Simulation summary

Q: What does GGA-PBE give for a (112̄0)-oriented surface of trigonal CdZnS₂ (P3m1) (film thickness 6.0 Å)?
A: The surface energy per unit area is 0.3 J/m2.

Q: What does PET-OMAD-S (machine-learned potential) give for a (101̄0)-oriented surface of 6H-ZnS (P6₃mc) (film thickness 11.1 Å)?
A: The surface energy per unit area is 0.9 J/m2.

Task: estimate the GGA-PBEsol result for a (100)-oriented surface of orthorhombic Ga₃Al₂Sb₅ (Imm2) (film thickness 6.5 Å).
Answer: surface energy per unit area 0.6 J/m2

Task: estimate the SevenNet-l3i5 (machine-learned potential) result for a (100)-oriented surface of orthorhombic PtNi₅ (Cmmm) (film thickness 5.4 Å).
Answer: surface energy per unit area 2.2 J/m2

Q: What does MACE-MPA-0 (machine-learned potential) give for a (112̄0)-oriented surface of trigonal InGaAlP₃ (P3m1) (film thickness 6.0 Å)?
A: The surface energy per unit area is 0.7 J/m2.

Q: What does GGA-PBE give for a (010)-oriented surface of orthorhombic W₂MoGe₂Si₄ (Imm2) (film thickness 14.7 Å)?
A: The surface energy per unit area is 2.2 J/m2.

Task: estimate the GGA-PBEsol result for the (11-20) surface of In2Ga3As5 (R3m) (4.1 Å film).
Answer: surface energy per unit area 0.5 J/m2

Task: estimate the GGA-PBE result for a (001)-oriented surface of rock-salt HfN (Fm3̄m) (film thickness 11.3 Å).
Answer: surface energy per unit area 1.4 J/m2

Q: What does GGA-PBEsol give for a (112̄0)-oriented surface of trigonal Mg₃P₂ (P3̄m1) (film thickness 12.4 Å)?
A: The surface energy per unit area is 1.0 J/m2.

Q: What does MACE-MPA-0 (machine-learned potential) give for a (001)-oriented surface of B1 LaP (film thickness 12.0 Å)?
A: The surface energy per unit area is 0.6 J/m2.

Task: estimate the GGA-PBE result for a (110)-oriented surface of zinc-blende InN (film thickness 5.3 Å) (remark: doubtful: it includes the strain energy of another functional's geometry).
Answer: surface energy per unit area 1.3 J/m2

Q: What does r2SCAN meta-GGA give for a (101)-oriented surface of tetragonal TiNiSi₄ (P4/mmm) (film thickness 12.6 Å)?
A: The surface energy per unit area is 1.5 J/m2.

Q: What does PET-MAD-S 1.6 (machine-learned potential) give for a (101̄0)-oriented surface of hexagonal RbC₈ (P6/mmm) (film thickness 17.2 Å)?
A: The surface energy per unit area is 2.6 J/m2.

Q: What does GGA-PBE give for a (001)-oriented surface of face-centered tetragonal In (film thickness 18.3 Å)?
A: The surface energy per unit area is 0.4 J/m2.
In experiments on In (I4/mmm), the mean surface energy is 0.6 J/m².

Task: estimate the GGA-PBE result for a (001)-oriented surface of monoclinic Al₂Cu (C2/m) (film thickness 13.5 Å).
Answer: surface energy per unit area 0.7 J/m2

Task: estimate the GGA-PBEsol result for a (112̄0)-oriented surface of rhombohedral Ni₂AuAlSb₂ (R3m) (film thickness 8.3 Å).
Answer: surface energy per unit area 1.1 J/m2

Task: estimate the WC result for a (100)-oriented surface of orthorhombic Pt₂GeSi (Pmma) (film thickness 9.9 Å) (remark: doubtful: it includes the strain energy of another functional's geometry).
Answer: surface energy per unit area 0.9 J/m2

Task: estimate the GGA-PBEsol result for the (001) surface of CoNi2Si6 (Immm) (11.4 Å film).
Answer: surface energy per unit area 1.6 J/m2

Task: estimate the GGA-PBEsol result for a (112̄0)-oriented surface of hexagonal TaInS₂ (P6̄m2) (film thickness 8.3 Å) (remark: doubtful: it includes the strain energy of another functional's geometry).
Answer: surface energy per unit area 1.3 J/m2

Q: What does GGA-PBE give for a (010)-oriented surface of orthorhombic Ga₂AlAsSb₂ (Imm2) (film thickness 4.3 Å)?
A: The surface energy per unit area is 0.4 J/m2.

Task: estimate the DFT-LDA result for a (0001)-oriented surface of hexagonal Hf₃Sb (P6₃/mmc) (film thickness 10.3 Å) (remark: doubtful: it includes the strain energy of another functional's geometry).
Answer: surface energy per unit area 1.4 J/m2

Q: What does GGA-PBE give for a (001)-oriented surface of orthorhombic W₂MoSi₆ (C222) (film thickness 19.8 Å) (remark: doubtful: it includes the strain energy of another functional's geometry)?
A: The surface energy per unit area is 2.0 J/m2.

Task: estimate the r2SCAN meta-GGA result for a (100)-oriented surface of tetragonal LaGeSn (I4̄m2) (film thickness 4.3 Å).
Answer: surface energy per unit area 0.7 J/m2

Task: estimate the r2SCAN meta-GGA result for a (010)-oriented surface of orthorhombic Ti₃MoN₂ (Imm2) (film thickness 4.1 Å).
Answer: surface energy per unit area 1.9 J/m2

Task: estimate the DFT-LDA result for a (010)-oriented surface of orthorhombic TaMo (Cmmm) (film thickness 13.8 Å) (remark: doubtful: it includes the strain energy of another functional's geometry).
Answer: surface energy per unit area 2.9 J/m2

Q: What does EAM (force field) give for a (010)-oriented surface of orthorhombic TiW (Cmmm) (film thickness 11.3 Å)?
A: The surface energy per unit area is 1.9 J/m2.

Task: estimate the MACE-MPA-0 (machine-learned potential) result for a (001)-oriented surface of monoclinic GaNbSi₂ (P2₁) (film thickness 15.0 Å).
Answer: surface energy per unit area 0.9 J/m2

Task: estimate the GGA-PBE result for the (11-20) surface of CoCuSn (P63/mmc) (4.2 Å film) (remark: doubtful: it includes the strain energy of another functional's geometry).
Answer: surface energy per unit area 0.9 J/m2

Task: estimate the GGA-PBE result for a (010)-oriented surface of orthorhombic Sr₂CuO₃ (Immm) (film thickness 5.9 Å) (remark: doubtful: it includes the strain energy of another functional's geometry).
Answer: surface energy per unit area 1.0 J/m2

Task: estimate the GGA-PBE result for a (010)-oriented surface of orthorhombic Li₂PdO₂ (Immm) (film thickness 5.7 Å).
Answer: surface energy per unit area 0.8 J/m2

Q: What does PET-OMat-S (machine-learned potential) give for a (100)-oriented surface of orthorhombic MgZr₂TiBi₂ (Immm) (film thickness 4.2 Å)?
A: The surface energy per unit area is 0.9 J/m2.

Task: estimate the rigid-ion Morse (force field) result for a (010)-oriented surface of monoclinic SnGeO₄ (P2₁/c) (film thickness 7.0 Å).
Answer: surface energy per unit area 2.1 J/m2